Simulation summary

Within HSE06, a Si₂Ge≡Ge• centre near the SiO2/relaxed Si0.5Ge0.5(001) interface (0.5 Å into the Si0.5Ge0.5 from interface 2, total charge +1, reaction: Ge-H + H in a bond of the channel → bare Ge + H2) (remark: one path at one site in one model; this method missed its lab check) is found to have a reverse barrier of 0.82 eV.
A Ga atom (with a share of the trapped electrons; neighbours O at 1.87, 1.88 and 1.96 Å; nearest metal Zn at 2.49 Å; 1.74 Å from the defect) at an O vacancy (charge 0; the missing O was bonded to 2 In, 1 Ga and 1 Zn; nearest metals Zn at 1.7 Å, Ga at 1.7 Å, In at 2.4 Å, In at 2.4 Å and Ga at 3.3 Å) in amorphous In-Ga-Zn-O (In:Ga:Zn = 4:1:1) was studied in HSE06 on r2SCAN geometries (remark: such values missed their lab check; a learned potential made the glass), where its quadrupole coupling C_Q of ⁷¹Ga equals 22.9 MHz and its field-gradient asymmetry η equals 0.51.
An O atom (neighbours In at 2.06 Å (which has 5 O), In at 2.07 Å (5 O), In at 2.08 Å (6 O); 2.41 Å from the defect) at an O vacancy (charge +2; the missing O was bonded to 4 In; nearest metals In at 2.4 Å, In at 2.4 Å, In at 2.6 Å, In at 2.7 Å and Ga at 3.3 Å) in amorphous In-Ga-Zn-O (In:Ga:Zn = 3:2:1) was studied in r2SCAN with a full core hole (remark: such values missed their lab check; a learned potential made the glass; includes a lasting rearrangement of the glass), where its shift of the onset of the O K-edge absorption (relative to the same atom without the defect) equals -0.31 eV and its shift of the centroid of the O K-edge absorption (relative to the same atom without the defect) equals -0.06 eV.
interstitial H at the Σ3 (111)[1-10] symmetric tilt grain boundary in diamond-cubic Si (charge state -1, single solute atom in a 1.16 nm² boundary cell) was studied in DD-PBE0 (remark: not checked against measurements; no finite-size charge correction), where its segregation energy from an interstitial site in bulk Si (negative if bound) (most stable site) equals -0.17 eV.
One Ne atom in Ta2O5 (amorphous) (at rest in the lowest-energy site of one cell, centered 2.6 Å from the nearest atom of the pristine glass, shortest contact Ne–O 2.66 Å) was studied in r2SCAN+rVV10 (remark: a learned potential made the glass), where its harmonic wavenumber of the guest with the glass held still (highest mode) equals 170 cm-1, its harmonic wavenumber of the guest with the glass held still (2nd highest mode) equals 80 cm-1 and its harmonic wavenumber of the guest with the glass held still (3rd highest mode) equals 70 cm-1.
a Ge vacancy with added 3 H near the interface of pseudomorphic Si0.5Ge0.5 on Si(001) (z = 3.5 Å into Si0.5Ge0.5, with z = 0 at interface 1) was studied in r2SCAN (remark: one site in one model; not checked against measurements), where its binding energy (positive if bound) relative to 3 separate atoms of interstitial H 8.1 Å into the Si0.5Ge0.5 (Fermi level at mid-gap of Si0.5Ge0.5) equals 5.56 eV and its binding energy (positive if bound) relative to 3 separate atoms of interstitial H 8.1 Å into the Si0.5Ge0.5 (Fermi level at the CBM of Si0.5Ge0.5) equals 4.72 eV.
Within harmonic transition-state theory on rev-vdW-DF2, the reaction NH3* + O* → NH2* + OH* on Si/Ti-terminated C54-TiSi2(131) (axes a < b < c) (remark: this method missed its lab check on barriers) is found to have a log10 of the forward rate constant in s⁻¹ (200 °C, per site at unit coverages) of -0.6, a log10 of the forward rate constant in s⁻¹ (300 °C, per site at unit coverages) of 1.5, a log10 of the forward rate constant in s⁻¹ (400 °C, per site at unit coverages) of 3.0 and a log10 of the backward rate constant in s⁻¹ (300 °C, per site at unit coverages) of 7.6.
Within LAK on r2SCAN geometries, an O atom (bonded to 1 In, 1 Ga and 1 Zn; to 1 In, 2 Ga and 1 Zn without the defect; 3.03 Å from the defect) at an O vacancy (charge +2; the missing O was bonded to 1 In, 2 Ga and 1 Zn; nearest metals In at 2.0 Å, Ga at 2.0 Å, Zn at 2.2 Å, Ga at 2.4 Å and Ga at 3.4 Å) in amorphous In-Ga-Zn-O (In:Ga:Zn = 2:3:1) (remark: such values missed their lab check; a learned potential made the glass; includes a lasting rearrangement of the glass) is found to have a quadrupole coupling C_Q of ¹⁷O of 3.77 MHz.
Within transition-state theory on HSE06-D3(BJ)//r2SCAN+rVV10 with a CCSD(T) cluster correction, the reaction Ge2H5* + H* → GeH2* + GeH4(g) (elimination from an adsorbed fragment; the group's GeH3 leaves with the other site's H, and its Ge atom bonds to that site) at two bonded surface atoms (Ge-Ge2H5 and Ge-H) on otherwise hydrogen-covered (110) surface of silicon (simulation cell of area 1.25 nm²) (remark: not checked against measurements; the saddle may be that of another motion; this method's largest rise lies between other states) is found to have a log10 of the rate constant of crossing the barrier in s⁻¹ (400 °C) of -3.0, a log10 of the rate constant of crossing the barrier in s⁻¹ (600 °C) of 1.0, a log10 of the rate constant of crossing the barrier in s⁻¹ (800 °C) of 3.6 and a log10 of the rate constant of crossing the barrier in s⁻¹ (1000 °C) of 5.3.
An O atom (bonded to 1 In and 2 Ga; 2.58 Å from the defect) at interstitial H (charge -1; as H on metal; nearest metals In at 1.7 Å, Ga at 2.6 Å, In at 2.8 Å, In at 3.0 Å and In at 3.4 Å) in amorphous oxide of In and Ga in the atomic ratio 2:1 was studied in r2SCAN (remark: not checked against measurements; a learned potential made the glass; usually not the lowest form at this charge; includes a lasting rearrangement of the glass; without the cell's charged background, about 0.2 eV higher per unit of positive charge; with the core hole its sign may differ), where its initial-state O 1s binding-energy shift (relative to its element's mean in the defect-free film) equals 0.49 eV and its initial-state O 1s binding-energy shift (relative to the same atom without the defect) equals -0.01 eV.
Within DD-PBE0 on HSE06 geometries, Si at the Ga position next to an As vacancy in GaAs (gallium arsenide) (charge +1, spin 1/2, about Cs symmetry, nucleus: Ga with 4 As at 2.44 to 2.49 Å, 4.04 Å from the atom with the most spin) (remark: this charge is never the stable one; the isotropic part lacks core polarization) is found to have an isotropic ⁶⁹Ga hyperfine coupling a of 66.3 MHz and an axial ⁶⁹Ga hyperfine coupling b (A∥ = a + 2b) of 7.53 MHz.
Within r2SCAN+rVV10, the reaction SiH4(g) + NH2* → NH(SiH3)* + H2(g) (exchange with a surface group; the molecule's Si atom gives one of its own H atoms to the leaving group, and takes the surface's) at a surface In atom on otherwise bare InN(10-10) (N-H at a neighbouring site, 1.61 nm² periodic surface cell) (remark: the surface rearranged as it relaxed) is found to have a zero-point correction to the reaction energy (from the separated reactants to the separated products) of -0.18 eV.
F atom transfer from adsorbed Al(C2H5)F to the Al-terminated NiAl(100) surface, leaving Al(C2H5)* was studied in optB88-vdW//rev-vdW-DF2 (remark: the same calculation in rev-vdW-DF2 missed its lab check), where its activation barrier from the adsorbed reactant equals 0.35 eV.
Within transition-state theory on r2SCAN on r2SCAN+rVV10 geometries, one Ar atom in amorphous La2Si2O7 (remark: not checked against measurements; a learned potential made the glass; uncertain by an order of magnitude or more; a real film may be far more permeable; in some cells one of the path's saddles is unconfirmed, so the barrier may be too low, or what the saddle joins is unconfirmed, or the top is approximate, as no saddle converged) is found to have a log10 of the permeability in mol/(m s Pa) (dilute gas, 25 °C, median over 5 cells) of -65.9, a log10 of the permeability in mol/(m s Pa) (dilute gas, 200 °C, median over 5 cells) of -46.8, a log10 of the permeability in mol/(m s Pa) (dilute gas, 400 °C, median over 5 cells) of -37.1 and a log10 of the permeability in mol/(m s Pa) (dilute gas, 900 °C, median over 5 cells) of -27.3.
Within PBEsol, cation-anion co-doped bulk AlN in the graphite-like hexagonal phase (sheets held planar, Ti replacing 2.08% of cations and C replacing 2.08% of anions) (stress-free, Al47TiCN47 SQS supercell, one configuration) (remark: not checked against measurements) is found to have an energy relative to the wurtzite phase of 172.6 meV per formula unit.
Within r2SCAN on HSE06 geometries, the As–vacancy pair (E center) in Ge (at the measured lattice, charge 0, spin 1/2, about Cs symmetry, nucleus: Ge with 3 Ge at 2.47 to 2.55 Å, 3.52 Å from the atom with the most spin, mean of 2 alike) (remark: probably depends on the cell's size; sensitive to the k-mesh) is found to have a net spin on the atom (in its Voronoi cell) of 0.042 electrons.
B at the Mg position next to Na at the Mg position in MgO (magnesium oxide) (charge 0, atom: Na with 6 O at 2.15 to 2.24 Å and 1 B at 2.44 Å, part of the defect) was studied in r2SCAN ΔSCF (remark: such values missed their lab check, which had only other elements), where its core-level Na 1s binding-energy shift (relative to Na on Mg's site at charge -1) equals 0.88 eV, its initial-state part of the Na 1s shift (relative to Na on Mg's site at charge -1) equals 0.88 eV and its final-state (screening) part of the Na 1s shift (relative to Na on Mg's site at charge -1) equals 0.00 eV.
Ga on the Zn site next to an In vacancy in InGaZnO4 (indium gallium zinc oxide) (P2/m, No. 10) (ordered cation arrangement, at the In site with 6 O nearest neighbours, mean distance 2.19 Å, net magnetization 2 μB in charge state +2 and 1 μB in charge state +1) was studied in HISS (remark: the same atoms are lower as another defect; such values missed their lab check), where its vertical emission energy if radiative (electron capture at charge +2) equals 1.50 eV and its vertical photoionization energy (hole release from charge +2) equals 2.54 eV.
polar orthorhombic (Pca21) HfO2 with Sr on 6.25% of the cation sites and compensating vacancies on 3.12% of the O sites ((111) film at +2% biaxial strain, one quasi-random Hf30Sr2O62 cell, uniform polarization reversal with the polar and spacer layers swapping roles) was studied in r2SCAN (remark: the same calculation in r2SCAN+rVV10 missed its lab check; the polar phase is strongly distorted; real films switch at far lower fields), where its intrinsic coercive field from the path's steepest slope (forward) equals 6.7 MV/cm and its intrinsic coercive field from the path's steepest slope (backward) equals 6.9 MV/cm.
interstitial hydrogen in amorphous indium tin zinc oxide (In:Sn:Zn = 4:1:1) (150-atom supercell, sample 6, E_F at the CBM, referenced to ½H2) was studied in DD-PBE0 (remark: a learned potential made the glass; not checked against measurements), where its formation energy at the most stable site (charge +1) equals -1.33 eV, its formation energy at the most stable site (charge -1, counting only the hydride at -1) equals 1.11 eV and its formation energy at the most stable site (charge -1, as a hydroxyl beside two trapped electrons) equals 0.09 eV.
Si(CH3)2 adsorbed on Al/Cu-terminated θ-CuAl2(101) was studied in r2SCAN+rVV10//rev-vdW-DF2 (remark: the same calculation in rev-vdW-DF2 missed its lab check), where its formation energy (against CH4(g), SiH4(g) and H2(g)) equals 0.17 eV.
tetragonal (P42/nmc) HfO2 co-doped with Al on 3.12% and Y on 3.12% of the cation sites, with compensating vacancies on 1.56% of the O sites (stress-free, Hf30AlYO63 SQS supercell, one configuration) was studied in HSE06 (remark: not checked against measurements; the tetragonal cell is distorted, and is tetragonal only on average), where its calculated band gap (counting any defect levels) equals 6.10 eV.
Within r2SCAN on HSE06 geometries, Hf at the Al position next to an Al vacancy in corundum (Al2O3) (charge -3, spin 1/2, about C1 symmetry, nucleus: Al with 6 O at 1.81 to 2.03 Å, 3.57 Å from the atom with the most spin) (remark: the sign means little, as η is near 1) is found to have a quadrupole coupling eQVzz/h of ²⁷Al of -4.62 MHz.
Within LAK on r2SCAN geometries, boron-doped diamond (Fd-3m, 3.12% of C sites substituted, 5.5×10²¹ cm⁻³) (regularly spaced neutral dopants, constrained to the pristine r2SCAN cell, no SO coupling) (remark: the same calculation in HSE06 missed its lab check) is found to have an optical effective mass of the holes of 0.563 m_e and a unscreened plasma energy of 3.68 eV.